{"formula": "La5Ag2Sb", "sg": "I4/mcm", "case": "neutral missing Ag atom (v_Ag), 32-atom simulation cell, with respect to the elemental phases", "xc": "r²SCAN+SOC", "remark": "doubtful: it includes the strain energy of another functional's geometry", "formation energy [eV]": 1.05}
{"formula": "Ba2In2O5", "sg": "Pmm2", "case": "neutral O vacancy (site 4 of 4), 36-atom cell, from the pure elements", "xc": "SevenNet-l3i5 (machine-learned potential)", "formation energy [eV]": 2.56}
{"formula": "FrKCl2", "sg": "R-3m", "case": "neutral Cl vacancy, 28-atom cell, from the pure elements", "xc": "HSE06", "remark": "doubtful: it includes the strain energy of another functional's geometry", "formation energy [eV]": 4.49}
{"formula": "CuMn2Se4", "sg": "Fd-3m", "case": "neutral Se antisite on the Cu site (Se_Cu), 28-atom simulation cell, with respect to the elemental phases", "xc": "PET-OMat-S (machine-learned potential)", "formation energy [eV]": 1.73}